Calculated properties

## Bi2In2S3O3 in P1
MACE-MPA-0 (machine-learned potential) results
formation energy: -0.89 eV/atom

## Ta3C2P in P63/mmc
DFT (PBEsol) results
electrical resistivity at 300 K: 45.9 micro-ohm cm

## Co3NiV2Si6 in Fmm2, No. 42
DFT (r2SCAN) results
volume: 12.9 Å³/atom

## La2MgZnN in P4/mmm, No. 123, under an applied pressure of 1.5 GPa
HISS results
DOS near EF (about ±0.2 eV): 0.539 states/eV per atom

## ZrAuGe in P-6m2, No. 187
r2SCAN+SOC results
calculated Eg: 0.00 eV

## Cs2KCo3Se6 in C2/m, No. 12, (100) biaxial strain, ε = -2.4%
DFT (PBEsol) results
volume: 21.5 Å³/atom

## CrAu4 in C2/m, No. 12
DFT (r2SCAN) results
volume: 17.1 Å³/atom

## Ta2WTi in Fm-3m, No. 225, in the Ta2WCu lattice
vdW-DF-cx results
min. optical phonon freq. at Γ (imag. as negative): 142.8 cm⁻¹

## CdTlPSe in R3m
PET-MAD-S 1.6 (machine-learned potential) results
formation energy: -0.29 eV/atom

## MgCdMn4Te6 in P3m1, No. 156
MS0 results
remark: not the ground state
harmonic mean of the directional hole effective masses: 0.257 m0
maximum local spin moment: 4.509 Bohr magnetons

## CdHg2Mn2O5 in R3m
CHGNet 0.3.0 (machine-learned potential) results
incompressibility: 85 GPa

## AlNbO4 in F-43m, No. 216, under an applied pressure of 6 GPa
HSE06+BSE results
remark: doubtful: the reference from which the result counts may be unsound
binding energy E_bind of the lowest momentum-direct exciton: 2.732 eV

## K2PdH6 in Fm-3m, on the lattice of Rb2PdH6
DFT (r2SCAN) results
average nearest-neighbor distance: 1.949 Å
average distance from the K site to its 12 nearest neighbors: 3.056 Å

## Hf8Pd in I4/mmm
DFT (r2SCAN) results
formation energy: -0.03 eV/atom

## RbIBr2 in P63/mmc, No. 194
DFT (LDA) results
volume: 48.9 Å³/atom

## Cd2Zn3Se5 in R3m
DFT (PBEsol) results
remark: without LO-TO splitting
top zone-centre optical mode: 233 cm⁻¹

## stannite Cu2ZnGeS4, in the Cu2ZnSnS4 lattice
DFT (LDA) results
remark: doubtful: the gap is so narrow that the bands may be crossed or inverted
calculated Eg: 0.14 eV
measured: unstrained Cu2ZnGeS4 (stannite, I-42m): band gap = 2.25 eV (300 K, direct)

## Fr4ZnAsP in R3m, No. 160
DFT (r2SCAN) results
formation energy: -0.49 eV/atom

## MgHfIr2 in Fm-3m
DFT (r2SCAN) results
volume: 16.0 Å³/atom

## LiAlSe2O8 in C2/m, No. 12
MS-PBEl results
volume: 12.8 Å³/atom

## Li2LaAlO4 in I-42m, No. 121
PBE0 results
calculated Eg (direct): 7.463 eV

## MgCd2SeTe2 in Cm, No. 8
PET-MAD-S 1.6 (machine-learned potential) results
incompressibility: 40 GPa

## Rh4SiP in R-3m
PET-OMat-S (machine-learned potential) results
min. optical phonon freq. at Γ (imag. as negative): 140.3 cm⁻¹

## FeCd2Ag in P4/mmm, No. 123, biaxially strained by +3% in the (001) plane, cell otherwise fixed
DFT (PBEsol) results
net spin moment: 0.64 Bohr magnetons per atom